| formula | system | functional | remark | shortest adsorbate–surface W–Ta distance [Å] | shortest adsorbate–surface N–Ta distance [Å] | largest change in W–N bond distance upon adsorption [Å] | largest change in C–N bond distance upon adsorption [Å] | largest change in C–H bond distance upon adsorption [Å] |
|---|---|---|---|---|---|---|---|---|
| W(NtBu)2(NMe2)2 adsorbed on bare Ta(110) | coverage 0.81 per nm², intact | r2SCAN+rVV10 | at best metastable, as a reacted form is lower in r2SCAN+rVV10 | 2.69 | 2.00 | 0.286 | 0.051 | 0.013 |